Computed values

Calculations on K2TlBi in Fm-3m with HSE06 with spin-orbit coupling yield a SOC-induced band gap narrowing (HSE06) of 0.75 eV.

With r²SCAN, we obtain for Cs₃Au₃Sb₂ in Cmce, orthorhombic a net magnetization of 0.00 μB/atom.